Simulation summary

Compound	Case	Theory	Remark	¹⁷⁷Hf Fermi contact hyperfine interaction [MHz]	Dipolar ¹⁷⁷Hf hyperfine coupling constant T (A∥ = a_iso + 2T) [MHz]
baddeleyite-type HfO2	Si atom occupying a Hf lattice site adjacent to a Sn atom occupying a Hf lattice site, charge -1, spin 1/2, about C1 symmetry, nucleus: Hf with 7 O at 2.05 to 2.26 Å, 4.02 Å from the atom with the most spin	PBEsol on HSE06 geometries	this charge is never the stable one; the isotropic part lacks core polarization	11.7	1.28